First-principles data

Measurements on MgGa2O4 (Fd-3m) find a refractive index of 1.869 (spinel, single crystal, at 800 nm, ellipsometry). PBEsol gives spinel magnesium gallate a minimum optical phonon frequency ω_min at the Γ point (imaginary modes negative) of 132.6 1/cm, an ε∞ (isotropic average) of 3.678, a long-wavelength index of refraction (isotropic average) of 1.918 and an extraordinary minus ordinary refractive index of 0.000.